First-principles data

At the DFT-r2SCAN level, tetragonal La2Pd4AgSi3 (P-4m2) shows an interband ε2 (3 eV) of 7.9 and an interband ε2 (5 eV) of 6.9.

According to DFT-r2SCAN, orthorhombic Cu2Ga (Pnma) has a states at the Fermi level of 0.24 per eV per atom.

At the r2SCAN+U level, tetragonal BaCu4O4 (P4/nbm) shows a resistivity times mean free path along worst axis of 134 ×10⁻¹⁶ Ω m² and a spin polarisation of current of -100 %.

According to DFT-r2SCAN, orthorhombic Y4ZnGe3 (Pmm2) has an electrons per atom (filled shells, Ge 4p) of 3.1 and a band centre from the Fermi level (filled shells, Ge 4p) of -2.58 eV.

At the DFT-r2SCAN level, triclinic Yb2NCl3 (P-1) shows a volume of 22.8 Å³/atom.

According to GW (G₀W₀@r2SCAN), InGaO3 II has a theoretical band gap of 3.64 eV. Experimentally, InGaO3 (β-Ga2O3 type, C2/m) has a band gap of 3.3 eV (approximate).

At the DFT-r2SCAN level, Pb2VO2(SeO3)2Cl (P21) shows a formation energy of -1.47 eV/atom.

According to DFT-r2SCAN, orthorhombic ScTi3 (Pmm2) has an electrons per atom (filled shells, Sc 3d) of 2.0, a band centre from the Fermi level (filled shells, Sc 3d) of -1.22 eV, an electrons per atom (filled shells, Ti 3d) of 2.9 and a band centre from the Fermi level (filled shells, Ti 3d) of -1.11 eV.

At the r2SCAN+rVV10 level, BaInBi (Pnma) shows a mean Bader charge (Ba) of 1.23 e, a mean Bader charge (In) of -0.13 e and a mean Bader charge (Bi) of -1.10 e.

According to r2SCAN+rVV10, the 121Sb Mössbauer resonance in hexagonal Ba2Cu2SbAs (P-6m2) has an isomer shift against InSb (Sb) of 1.80 mm/s, a quadrupole coupling (Sb) of 2.43 mm/s, a field gradient Vzz (Sb) of -5.54 ×10²¹ V/m² and a field gradient's asymmetry (Sb) of 0.00.

At the DFT-HSE06 level, triclinic C24H16Cl2CuN2O4 (P-1) shows a sizes of the largest moments within atomic spheres (Cu) of 0.72 μB.

According to r2SCAN+rVV10, FeN2Se2 (C2/m) has a spin polarisation of current of -6 %.